At the ωB97M-V//r2SCAN+rVV10 with a CCSD(T) cluster correction level, the etch step (*Si)SiCl3 + HF(g) → *SiH + SiCl3F(g) (HF breaking the last Si-Si back bond) on Si(111), with one H on each top Si atom (1.15 nm² cell) (remark: r2SCAN+rVV10 missed its lab check on barriers) shows an activation barrier (from the adsorbed state) of 2.20 eV, a transition-state energy (relative to the separated reactants) of 2.03 eV and a reverse barrier (from the adsorbed products) of 3.15 eV.